At the GW (G0W0@PBE) level, tetragonal TiPbO$_3$ (space group P4mm, no. 99) ((110) plane strained biaxially by -0.8%) shows a computed smallest direct gap of 3.887 eV.
At the LDA level, Ge$_3$ZrHf$_2$O$_9$ (space group P4/mmm, no. 123) shows a density of 6.803 g/cm³, a mean distance to the nearest neighbour of 2.182 Å, a lattice constant a of 4.039 Å, a lattice constant c of 12.12 Å and a mean distance from the Ge site to its 12 nearest neighbours of 2.856 Å.
At the PET-OMat-S+D3(BJ) (machine-learned potential) level, ordered BiScSe$_{1.5}$Te$_{1.5}$ (space group Cm, no. 8) shows a volume of 28.5 Å³ per atom.
According to PET-OMat-S (machine-learned potential), Al5P2As3 (space group R3m) has a lowest optical phonon at the zone centre (negative if imaginary) of 54.49 cm⁻¹.
At the LDA level, calcium lead platinum oxide (CaPbPt$_3$O$_8$) (space group R3m, no. 160) (+3% [11$\bar{2}$0] uniaxial strain, lateral dimensions fixed) shows a mean distance to the nearest neighbour of 2.073 Å, a shortest distance from Pt to its first shell of neighbours of 2.017 Å and a longest distance from Pt to its first shell of neighbours of 2.046 Å.
At the mBJ level, BAsO$_4$ (space group P3$_1$21, no. 152) (cell parameters taken from BPO$_4$) shows a computed smallest direct gap of 6.908 eV.
At the MACE-MPA-0 (machine-learned potential) level, bismuth ruthenium oxide (BiRuO$_3$) (space group R3c, no. 161) (uniaxial strain ε = -4.5% along [0001]) shows an energy relative to the unstrained cell of 5.641 meV/atom and a uniaxial stress, positive in tension of -3.030 GPa.
According to GGA-PBE, cubic HfPbO$_3$ has a density of 9.941 g/cm³, a mean distance to the nearest neighbour of 2.257 Å, a lattice constant a of 4.169 Å and a mean distance from the Hf site to its 6 nearest neighbours of 2.084 Å.